We ran r2SCAN+rVV10 shifted to the HSE06 gap on C₆H₈KNO₄ (C2/c) and found that its long-wavelength refractive index is 1.69, its optical permittivity ε_opt is 2.86, its n(589 nm) is 1.74, its optical anisotropy Δn in the long-wavelength limit is 0.067, its birefringence value (Δn) at λ = 589 nm is 0.079 and its constringence is 18.
When Br4 Cs1 Ni1 Tl1 (P2₁/m) is calculated with r2SCAN+U+rVV10 shifted to the HSE06 gap, the long-wavelength refractive index is 1.93, the optical permittivity ε_opt is 3.71, the n(589 nm) is 1.99, the optical anisotropy Δn in the long-wavelength limit is 0.075, the birefringence value (Δn) at λ = 589 nm is 0.086 and the constringence is 18.